First-principles data

Crystal & Symmetry & Theory & Result & expt. \\
\hline
NiCo$_3$ & Fm-3m & r²SCAN & largest local moment 2.10 μB; J$_s$ 1.71 T; magnitude of the spin polarization at the Fermi level 66 %; energy advantage of parallel spin alignment over the best alternative arrangement 161 meV per magnetic atom & - \\
MnGaGe & P4/nmm & r²SCAN & largest local moment 3.42 μB; J$_s$ 0.00 T; magnitude of the spin polarization at the Fermi level 0.0 %; energy advantage of parallel spin alignment over the best alternative arrangement -18 meV per magnetic atom & ordered moment 1.66 μB (Cu2Sb type, for Mn, M(I) site), saturation magnetisation 0.417 T (293 K) \\
VMnB4 & P6/mmm & r²SCAN & largest local moment 3.12 μB; J$_s$ 0.18 T; magnitude of the spin polarization at the Fermi level 64 %; energy advantage of parallel spin alignment over the best alternative arrangement -75 meV per magnetic atom & - \\
NiCaCs$_2$Br$_6$ & P-6m2 & r²SCAN & largest local moment 1.56 μB; J$_s$ 0.00 T; energy advantage of parallel spin alignment over the best alternative arrangement -3 meV per magnetic atom & - \\
AlNi$_3$Nb$_2$ & P6$_3$/mmc & r²SCAN & largest local moment 0.55 μB; J$_s$ 0.37 T; magnitude of the spin polarization at the Fermi level 46 %; energy advantage of parallel spin alignment over the best alternative arrangement 11 meV per magnetic atom & - \\
Fe$_2$CoSe$_4$ & P2/c & r²SCAN & largest local moment 3.25 μB; J$_s$ 0.00 T; magnitude of the spin polarization at the Fermi level 0.0 % & - \\
RbNi2N & Fd-3m & r²SCAN & largest local moment 0.83 μB; J$_s$ 0.32 T; magnitude of the spin polarization at the Fermi level 100 %; energy advantage of parallel spin alignment over the best alternative arrangement 30 meV per magnetic atom & - \\
Rh$_2$GdSi & Cmcm & r²SCAN & largest local moment 7.05 μB; J$_s$ 0.00 T; magnitude of the spin polarization at the Fermi level 0.0 %; energy advantage of parallel spin alignment over the best alternative arrangement -5 meV per magnetic atom & - \\
Ti2FeIr & Fm-3m & r²SCAN & largest local moment 1.97 μB; J$_s$ 0.18 T; magnitude of the spin polarization at the Fermi level 52 %; energy advantage of parallel spin alignment over the best alternative arrangement 38.2 meV per magnetic atom & - \\
Fe$_4$MnF$_{15}$ & C2/c & r2SCAN+U & largest local moment 4.08 μB; J$_s$ 0.18 T; energy advantage of parallel spin alignment over the best alternative arrangement -102 meV per magnetic atom & - \\
Mn3CrS3Cl3 & C2/m & GGA-PBE & largest local moment 4.13 μB; J$_s$ 0.00 T; energy advantage of parallel spin alignment over the best alternative arrangement -55 meV per magnetic atom & - \\
Mo$_2$O$_4$F & C2/c & r2SCAN+U & largest local moment 1.69 μB; J$_s$ 0.00 T; energy advantage of parallel spin alignment over the best alternative arrangement -18 meV per magnetic atom & - \\